Calculated properties

| Compound | Space group | System | Theory | Remark | Result |
|---|---|---|---|---|---|
| cubic magnesium oxide (MgO) | Fm3̄m | Co_Mg defect, net spin 3 μB at charge 0 and 2 μB at charge -1 | r2SCAN | such values missed their lab check | emission width at 0 K (hole capture at charge -1) 0.71 eV |
| Si2N2O | Cmc21 | vanadium (V, which isn't a vacancy) on Si's site, net spin 1 μB at charge 0 and 2 μB at charge -1 | r2SCAN | such values missed their lab check | emission width at 0 K (electron capture at charge 0) 0.59 eV; emission width at 0 K (hole capture at charge -1) 0.59 eV |
| HfZrO4 | Pc | C on O's site, on the O site with 2 Hf + 2 Zr neighbours at a mean 2.19 Å, net spin 1 μB at charge -1 and 0 μB at charge -2 | HSE06 | one charge is never the lowest (negative U); such values missed their lab check | emission width at 0 K (electron capture at charge -1) 0.51 eV |
| cubic aluminum arsenide | - | Al_As defect, net spin 2 μB at charge 0 and 1 μB at charge -1 | r2SCAN | such values missed their lab check | emission width at 0 K (electron capture at charge 0) 0.17 eV; emission width at 0 K (hole capture at charge -1) 0.17 eV |
| monoclinic zirconia | - | Mn_Zr defect, net spin 3 μB at charge 0 and 4 μB at charge -1 | HISS | such values missed their lab check | emission width at 0 K (electron capture at charge 0) 0.66 eV |
| diamond (carbon) | - | Ag_C defect, net spin 2 μB at charge -1 and 1 μB at charge -2 | DD-r²SCAN | the spin is unsure; such values missed their lab check | emission width at 0 K (electron capture at charge -1) 0.16 eV; emission width at 0 K (hole capture at charge -2) 0.16 eV |
| hexagonal lanthanum oxide | - | Fe_La defect, net spin 6 μB at charge +3 and 7 μB at charge +2, in a metastable form at charge +3 | DD-r²SCAN | the same atoms are lower as another defect; may be a broken-symmetry spin state; such values missed their lab check | emission width at 0 K (electron capture at charge +3) 0.47 eV |
| monoclinic gallium oxide | - | Vac_O-Hf_Ga complex, on the Ga site with 6 O neighbours at a mean 2.00 Å and the O site with 3 Ga neighbours at a mean 1.87 Å, net spin 1 μB at charge +2 and 0 μB at charge +1, in a metastable form at charge +2 | DD-r²SCAN | one charge is never the lowest (negative U); the pair isn't bound at some charges; such values missed their lab check | emission width at 0 K (electron capture at charge +2) 0.54 eV |
| C-type scandium oxide | - | N_O defect, net spin 1 μB at charge 0 and 0 μB at charge -1 | HISS | such values missed their lab check | emission width at 0 K (electron capture at charge 0) 0.65 eV; emission width at 0 K (hole capture at charge -1) 0.64 eV |
| zinc blende gallium phosphide | F4̄3m | Nb_Ga defect, net spin 2 μB at charge 0 and 1 μB at charge -1 | HSE06 | the spin is unsure; such values missed their lab check | emission width at 0 K (hole capture at charge -1) 0.12 eV |
| α-alumina | - | Vac_O-C_Al complex, net spin 0 μB at charge +1 and 1 μB at charge 0, in a metastable form at charge 0 | HSE06 | one charge is never the lowest (negative U); such values missed their lab check | emission width at 0 K (electron capture at charge +1) 0.82 eV; emission width at 0 K (hole capture at charge 0) 0.84 eV |
| cubic zinc telluride (ZnTe) | F4̄3m | Sc_Zn defect, net spin 0 μB at charge +1 and 1 μB at charge 0 | HISS | such values missed their lab check | emission width at 0 K (electron capture at charge +1) 0.15 eV; emission width at 0 K (hole capture at charge 0) 0.15 eV |